First-principles data

[DFT-HSE06] orthorhombic strontium vanadium oxide (SrV3O7) in Pmmn, no. 59, Fe_V center (10-fold site), 16.7% Fe-doped: calculated widest band gap in the vicinity of the Fermi level = 2.099 eV, calculated highest occupied to lowest unoccupied eigenvalue gap = 2.099 eV, net spin magnetisation per cell = 9 μB, largest local spin magnetic moment μ_spin = 3.732 μB
[DFT-HSE06] triclinic IrGeSe in P-1, no. 2: calculated widest band gap in the vicinity of the Fermi level = 1.473 eV, calculated highest occupied to lowest unoccupied eigenvalue gap = 1.473 eV